Calculated properties

| Crystal | Method | Magnitude of the barrier strain [%] |
|---|---|---|
| cation-initiated Al3InP3As on germanium strained by −1.6% | DFT-PBEsol | 0.699 |
| GaInPSb on InAs at −1.5% strain, cation first | DFT-PBEsol | 0.149 |
| CdSe on Ga3InAs4 at +1% strain, cation first | DFT-PBEsol | 4.24 |
| cation-first In4PAs3/AlGa3Sb4 interface with AlGa3Sb4 under −1% strain | DFT-PBEsol | 0.456 |
| AlIn3P2As2 on Ga3InAs4 (ε = +0.2%) with anion-first stacking | DFT-PBEsol | 1.73 |
| cation-first MgCdSe2/In2PAs interface with In2PAs under +1.5% strain | DFT-PBEsol | 1.04 |
| cation-first AlIn3As4/AlGaAsSb interface with AlGaAsSb under +0.7% strain | DFT-PBEsol | 0.693 |
| AlInAs2 on GaInAs2 at +0% strain, cation first | DFT-PBEsol | 0.128 |
| cation-first Al2AsSb/Ge3Sn interface with Ge3Sn under −1.2% strain | DFT-PBEsol | 1.62 |
| MgCdTe2 on In2AsSb at +0% strain, anion first | DFT-PBEsol | 2.50 |
| Ga3InSb4 on AlGa2InSb4 at +0% strain, cation first | DFT-PBEsol | 0.185 |
| In2AsSb on GaInAs2 at +0.5% strain, cation first | DFT-PBEsol | 6.35 |
| CdS on Ga3InAs4 (ε = +0.8%) with anion-first stacking | DFT-PBEsol | 0.191 |
| cation-first Si3Ge/GaAs interface with GaAs under +1% strain | DFT-PBEsol | 4.05 |
| cation-first CdSe/GaInAs2 interface with GaInAs2 under +2.5% strain | DFT-PBEsol | 1.01 |
| cation-first AlSb/Ga3InSb4 interface with Ga3InSb4 under +0% strain | DFT-PBEsol | 0.905 |
| cation-first AlAs/GaAs interface with GaAs under −0.4% strain | DFT-PBEsol | 0.663 |
| Ga3InSb4 on GaSb at +0% strain, cation first | DFT-PBEsol | 1.64 |